orthorhombic AlCsH4 was studied in PET-MAD-S 1.6 (machine-learned potential), where its bulk modulus B equals 9 GPa. ordered Hf0.5Ti0.5GeSi (F222, No. 22) was studied in DFT (LDA) (remark: doubtful: it includes the strain energy of another functional's geometry), where its E_form equals -0.56 eV/atom.